DFT results

1. rutile tin(IV) oxide (space group P4_2/mnm), Co_Sn center, total spin moment of 3 μB in the 0 charge state and 4 μB in the -1 charge state, with a metastable structure in the 0 charge state: r²SCAN + one-dimensional multiphonon theory with HSE06 coupling (remark: a lower electronic state was found; other routes probably dominate; such values missed their lab check badly, and real capture can be far faster) direct multiphonon capture cross-section at 300 K (electron capture at charge 0) 2e-20 cm², direct multiphonon capture cross-section at 300 K (hole capture at charge -1) 1.1e-17 cm²
2. diamond cubic Si (space group Fd-3m), Pt on Si's site next to interstitial Li, net spin 0 μB at charge +1 and 1 μB at charge 0: HSE06 + one-dimensional multiphonon theory (remark: the spin is unsure; from an extrapolated curve; other routes probably dominate; such values missed their lab check badly, and real capture can be far faster) direct multiphonon capture cross-section at 300 K (electron capture at charge +1) 2e-23 cm², direct multiphonon capture cross-section at 450 K (electron capture at charge +1) 1.5e-21 cm², direct multiphonon capture coefficient at 300 K (electron capture at charge +1) 4.1e-16 cm³/s, activation energy of the capture cross-section near 300 K (electron capture at charge +1) 0.28 eV
3. aluminium nitride, Na_Al center, total spin moment of 2 μB in the 0 charge state and 1 μB in the -1 charge state, with a metastable structure in the -1 charge state: r²SCAN + one-dimensional multiphonon theory with HSE06 coupling (remark: from an extrapolated curve; other routes probably dominate; such values missed their lab check badly, and real capture can be far faster) direct multiphonon capture cross-section at 300 K (hole capture at charge -1) 4.1e-17 cm²
4. rutile GeO2 (space group P42/mnm), Cu on Ge's site, net spin 4 μB at charge +1 and 3 μB at charge 0: HISS + one-dimensional multiphonon theory with HSE06 coupling (remark: such values missed their lab check badly, and real capture can be far faster) direct multiphonon capture cross-section at 300 K (hole capture at charge 0) 1.9e-15 cm²
5. monoclinic HfO2 (space group P21/c), interstitial H next to interstitial O, net spin 1 μB at charge -2 and 0 μB at charge -3, in a metastable form at charge -3: HSE06 + one-dimensional multiphonon theory (remark: one charge is never the lowest (negative U); the pair isn't bound at some charges; the carrier moves to other atoms on the way, and a lower barrier may exist; one vibration describes it poorly; the host also self-traps holes; other routes probably dominate; such values missed their lab check badly, and real capture can be far faster) direct multiphonon capture cross-section at 300 K (hole capture at charge -3) 1.9e-17 cm², direct multiphonon capture cross-section at 150 K (hole capture at charge -3) 1.4e-17 cm², direct multiphonon capture cross-section at 450 K (hole capture at charge -3) 3.7e-17 cm², direct multiphonon capture coefficient at 300 K (hole capture at charge -3) 1.2e-10 cm³/s, activation energy of the capture cross-section near 300 K (hole capture at charge -3) 0.03 eV
6. anatase (titanium(IV) oxide), Al_Ti center, net magnetization 2 μB (q = +1), 1 μB (q = 0): r²SCAN + one-dimensional multiphonon theory with HSE06 coupling (remark: the same atoms are lower as another defect; one charge would lose its carrier to a band; the host also self-traps holes; from an extrapolated curve; such values missed their lab check badly, and real capture can be far faster) direct multiphonon capture cross-section at 300 K (hole capture at charge 0) 1e-17 cm²
7. wurtzite GaN (space group P63mc), Ge on Ga's site next to interstitial N, net spin 2 μB at charge +2 and 1 μB at charge +1: HSE06 + one-dimensional multiphonon theory (remark: the pair isn't bound at some charges; the carrier changes its orbital on the way; from an extrapolated curve; other routes probably dominate; such values missed their lab check badly, and real capture can be far faster) direct multiphonon capture cross-section at 300 K (electron capture at charge +2) 1.1e-18 cm², direct multiphonon capture cross-section at 150 K (electron capture at charge +2) 3.8e-19 cm², direct multiphonon capture cross-section at 450 K (electron capture at charge +2) 3.7e-18 cm², direct multiphonon capture coefficient at 300 K (electron capture at charge +2) 2.8e-11 cm³/s, activation energy of the capture cross-section near 300 K (electron capture at charge +2) 0.07 eV
8. α-aluminum(III) oxide (space group R-3c), As_Al center, net magnetization 0 μB (q = 0), 1 μB (q = -1): HISS + one-dimensional multiphonon theory with HSE06 coupling (remark: depends on where the coupling is taken; such values missed their lab check badly, and real capture can be far faster) direct multiphonon capture cross-section at 300 K (electron capture at charge 0) 9e-15 cm²